{"formula": "SrPbAsBr", "sg": "Pmm2", "xc": "PBE+D3(BJ)", "formation energy [eV/atom]": -0.8}